Calculated properties

B3LYP-D4/C-PCM gives the second transition state in the aqueous cleavage of the Si-Si bond of SiH3-SiH3 (a cluster model of silicon) by OH⁻ (6 further explicit waters, etchant at 1 mol/L, associative path; at this point: Si-Si breaks) a d(Si–Si) for the bond to the leaving group of 2.980 angstrom and an imag. freq. (abs. value) of 57 1/cm.
rev-vdW-DF2 predicts that the elementary reaction SiH3N(CH3)2* → SiH2N(CH3)2* + H* on the Si-terminated (111) surface of C54-phase TiSi2 at a preadsorbed Cl coverage of 10.3 nm⁻² (1.36 nm² cell) (remark: this method missed its lab check on clean surfaces' barriers; the layer has a lower arrangement that the search missed; the surface itself rearranges; counts from the reactant's rearranged layer; the top may be too high, as its layer is in a higher form than the reactant's; may include a further rebuilding of the surface) has an apparent activation energy relative to the gas-phase reactant of 0.94 eV.
optB88-vdW//rev-vdW-DF2 gives surface Al(C2H5)3 splitting into Al(C2H5)2 and C2H5, all adsorbed, on Al/Rh-terminated RhAl(110) precovered with 3.0 CH2CHCH2 per nm² (1.01 nm² cell) (remark: the same calculation in rev-vdW-DF2 missed its lab check on clean surfaces' barriers; the barrier may be too high, as the path starts above the reactants' lowest state; no saddle was found on the path) a barrier along the proposed path, relative to the gas-phase reactant of -0.68 eV and an adsorbate-induced change in the proposed pathway's maximum energy with respect to the clean surface (gas reference) of 0.75 eV.
binary-encounter-Bethe (BEB) theory on G0W0 levels//ωB97X-D3(BJ) gives gaseous InMe2(OMe) (name: methoxodimethylindium) (remark: not checked against measurements) a total ionization cross section at an incident electron energy of 70 eV of 16.1 Å², a total ionization cross section at an incident electron energy of 100 eV of 15.8 Å², a total ionization cross section at an incident electron energy of 200 eV of 12.9 Å², a total ionization cross section at an incident electron energy of 500 eV of 7.78 Å² and a total ionization cross section at an incident electron energy of 1000 eV of 4.78 Å².
r²SCAN on PBEsol geometries gives Nb randomly substituted for W in wolfram (W) [#229] (6.0 per 100 lattice sites) an estimated relative weight of W states in the Fermi-level PDOS of 94 % and an estimated relative weight of Nb states in the Fermi-level PDOS of 6 %.
HSE06 ΔSCF on r²SCAN+rVV10 geometries gives an N atom (bonded to 2 C, and to Zn of the surface) of intact adsorbed pyridine on fluorinated ZnO(10-10) (wurtzite) with F at 11.9 per nm² (coverage 0.75 per nm²) (remark: not checked against measurements; the surface is metastable, as it has a lower form; a bond of the surface opens) a CLS of N 1s relative to N bonded to 2 C in pyridine vapour of 2.05 eV.
r²SCAN+rVV10 gives a surface O atom (bonded to 2 La, and to Ti of the adsorbate; level with the adsorbate-free surface's top heavy atom; one of 2 alike) beside the adsorbed product of the step O-H* + O-Ti(NMe2)3* → (O)2Ti(NMe2)2* + HNMe2 (earlier: Ti(NMe2)4 binds at O-H and loses NMe2 as HNMe2) on (0001)-oriented hexagonal La2O3 with a hydroxylated surface carrying 10.0 OH sites per nm² (coverage 0.83 per nm²) (remark: one of several forms of this termination; the surface is metastable, as it has a lower form; the product may have lower forms) a d_min(O–La) of 2.52 angstrom, a length of the longest oxygen–lanthanum bond of 2.65 angstrom and an O–Ti(ads) bond length of 1.77 angstrom.
r²SCAN on r²SCAN+rVV10 geometries predicts that a Zn atom (in C2H5Zn; bonded to C, and to 3 Pt of the surface) of the adsorbed product of the step ZnEt2 → ZnEt* + Et* on bare Pt(111) surface (coverage 0.94 per nm²) (remark: the program warned about the relaxation's electronic state; the product may have lower forms) has a ground-state QTAIM charge of Zn of 0.69 e, a final-state partial charge on Zn from Bader analysis, including the charge of the core hole of 1.12 e and a number of electrons gained by the adsorbate on core-hole formation from Bader analysis, which overestimates the charge transfer of 0.63.